We ran optB88-vdW on trigonal LaYCF (No. 156) (3/3 SL) and found that its density of states within about 0.4 eV of the Fermi energy is 0.356 states/eV per atom.
When InBSb2 (P-4m2) is calculated with rev-vdW-DF2, the density of states within about 0.4 eV of the Fermi energy is 0.199 states/eV per atom.
When monoclinic Mn2S2TeSe (No. 10) (2/2 SL) is calculated with LDA (VWN), the density of states within about 0.4 eV of the Fermi energy is 0.567 states/eV per atom, the near-EF spin polarization is -24.45 % and the maximum local spin moment is 2.689 μ_B.
We ran r2SCAN on BaPtAs (P63/mmc) and found that its density of states within about 0.4 eV of the Fermi energy is 0.525 states/eV per atom.
When tetragonal LiAl3 (No. 139) is calculated with LDA, the density of states within about 0.4 eV of the Fermi energy is 0.333 states/eV per atom.
We ran LDA on SrPd2AsP (I4mm) and found that its density of states within about 0.4 eV of the Fermi energy is 0.417 states/eV per atom.
When monoclinic FeCoSb2PS (No. 6) (1/1 SL) is calculated with PBEsol, the density of states within about 0.4 eV of the Fermi energy is 0.432 states/eV per atom, the near-EF spin polarization is -23.13 % and the maximum local spin moment is 0.794 μ_B.
We ran LAK on β-W-type InNb3 (remark: doubtful: the average over energy may be far from the value at the Fermi level itself, and can even change the other way) and found that its density of states within about 0.4 eV of the Fermi energy is 1.196 states/eV per atom.
When α-Zr (P63/mmc) is calculated with AM05, the density of states within about 0.4 eV of the Fermi energy is 1.080 states/eV per atom.
When hexagonal TaInS2 (No. 187) is calculated with revPBE, the density of states within about 0.4 eV of the Fermi energy is 0.398 states/eV per atom.
When orthorhombic FeMnPdNi (No. 47) is calculated with LDA, the density of states within about 0.4 eV of the Fermi energy is 1.329 states/eV per atom, the near-EF spin polarization is -1.49 % and the maximum local spin moment is 2.837 μ_B.
When tetragonal AgCu2In (No. 123) is calculated with r2SCAN, the density of states within about 0.4 eV of the Fermi energy is 0.263 states/eV per atom.